| Formula | Space group | Case | Theory | Remark | Result | experimental value |
|---|---|---|---|---|---|---|
| CeHf2GeO8 | No. 121 | - | HSE | - | calculated smallest direct gap 3.65 eV; calculated band gap with SOC 3.48 eV; mass density 8.35 g/cm^3; decomposition energy (negative if stable) 48 meV/atom | - |
| Tl2Pt3Sb2O12 | No. 12 | temperature: 300 | Boltzmann equation in PET-MAD, on a structure that the potential relaxed and DFT didn't | - | mean LTC at room temperature (phonon Boltzmann equation, machine-learned force field) 43.42 W m-1 K-1; lattice thermal conductivity (LTC) along the highest-LTC direction, MLFF-based BTE, 300 K 70.02 W m-1 K-1; smallest eigenvalue of κ_lat (ML potential, phonon BTE, T = 300 K) 0.45 W m-1 K-1; lattice thermal conductivity anisotropy ratio κ_max/κ_min at room temperature (BTE, machine-learned potential) 156.84; average lattice thermal conductivity without isotope scattering at room temperature from the Boltzmann transport equation with a machine-learned interatomic potential 45.21 W m-1 K-1; average phonon linewidth-to-frequency ratio at room temperature from the Boltzmann transport equation with a machine-learned interatomic potential 1.10 % | - |
| Zn2Ga2O5 (150) | No. 44 | - | r²SCAN | - | surface formation energy 0.88 J/m² | - |
| TbReCo | No. 63 | - | r²SCAN | - | formation energy per atom -0.12 eV per atom | - |
| ZnGa2GeN4 (112) | No. 121 | - | r²SCAN | may be polar | surface formation energy 2.51 J/m² | - |
| BaNb2Te4 | No. 57 | - | HSE | - | net magnetization 0.00 μ_B/atom | - |
| CaB4 | P4/mbm | - | r²SCAN | - | volume per atom 10.4 Å3/atom | - |
| NbTeCl3OF4 | No. 8 | - | r2SCAN+rVV10 | - | formation energy per atom -2.19 eV per atom | - |
| LaErSc2O6 (001) | No. 26 | - | r²SCAN | - | surface formation energy 1.34 J/m² | - |
| LiPd2Al4 | R-3m | - | r2SCAN, for the best-conducting or the mean polarisation | - | lowest plasmon energy for the most conductive or the average polarisation 2.38 eV | - |
| PaUTi | No. 164 | - | r2SCAN, intrinsic part, bands filled at 300 K | - | SHC for spin along the spin-current direction (r2SCAN) 519 ħ/e S/cm; spin Hall conductivity (r2SCAN) -163 ħ/e S/cm | - |
| Cs2RbHf3Ge3SbO16 | No. 9 | - | r2SCANh | without LO-TO splitting | highest optical phonon frequency at Γ 884 cm^-1 | - |
| In3SnO6 | No. 148 | - | r²SCAN | - | formation energy per atom -1.77 eV per atom | - |
| Tl2LuSc5Te10 | No. 12 | - | HSE | - | calculated band-gap energy 1.19 eV | - |
| Y2Cu3Zn8Al6 | R-3m | - | r²SCAN | - | bulk modulus 104 GPa | - |
| Mg2ZnBN3 | No. 194 | - | r²SCAN | - | formation energy per atom -0.88 eV per atom | - |
| Sm6Ni15As10 | No. 176 | - | r2SCAN+rVV10 | - | formation energy per atom -0.84 eV per atom | - |
| Sr2CaSbO6 | No. 14 | - | r²SCAN | - | volume per atom 14.3 Å3/atom | - |
| CaTa2CN2 | No. 194 | - | r²SCAN | - | formation energy per atom -1.20 eV per atom | - |
| KAgSe2 | P4/mbm | - | r2SCAN+rVV10 | - | net magnetization 0.00 μ_B/atom | - |
| MgTi(PO4)2 | No. 12 | - | DD-r2SCANH | - | calculated band-gap energy 5.08 eV | - |
| DyTaN2 (102) | No. 62 | - | r²SCAN | - | work function 2.55 eV | - |
| LiBTe2 | No. 122 | - | HSE06+D3 | - | volume per atom 21.8 Å3/atom | - |
| Fe3Ge2O8 | No. 64 | - | r2SCAN+U | - | mass density 5.16 g/cm^3; decomposition energy (negative if stable) 41 meV/atom | - |
| NaNb2CO2 | No. 194 | - | r²SCAN | - | volume per atom 11.5 Å3/atom | - |
| TaRuSi | Pnma | - | optB86b-vdW | - | net magnetization 0.00 μ_B/atom | - |
| PtS | No. 84 | - | HSE | - | calculated band-gap energy 1.25 eV | PtS (tetragonal, B17, P42/mmc): band gap 0.64 eV (polycrystal, thermal gap, p-type) |
| V2CSb | No. 194 | - | r²SCAN | - | spin polarization of the current (negative for minority spin) 0.00 %; ωp,min over all directions 3.18 eV; free-carrier plasma frequency along the direction where it is highest 3.51 eV; bulk resistivity times mean free path, ρ0λ 17.3 10⁻¹⁶ Ω m²; resistivity times electron mean free path along the axis where the product is smallest 15.6 10⁻¹⁶ Ω m²; ρλ figure of merit along the least favorable axis 22.2 10⁻¹⁶ Ω m² | - |
| half-Heusler HfCoAs | - | temperature: 300 | Boltzmann equation in r2SCAN | - | avg. lattice thermal conductivity (LTC) at room temperature with the r2SCAN meta-GGA 20.2 W m-1 K-1; lowest directional κL at room temperature (r2SCAN, phonon BTE) 20.22 W m-1 K-1; ratio of maximum to minimum directional lattice thermal conductivity at room temperature from the Boltzmann transport equation with the r2SCAN functional 1.00; mean fractional phonon linewidth at room temperature from r²SCAN Boltzmann transport calculations 0.47 %; relative coherence contribution to the lattice thermal conductivity at room temperature (BTE, r2SCAN) 0.23 % | - |
| YGaAs2 | No. 33 | - | r²SCAN | - | mass density 5.41 g/cm^3; decomposition energy (negative if stable) 272 meV/atom; energy of cohesion 4.04 eV per atom | - |
| MgTi4O9 | P-1 | - | HSE | - | volume per atom 10.3 Å3/atom | - |
| Zn3ZrTi2N6 | No. 9 | - | r2SCANh | - | static relative permittivity 17.4 | - |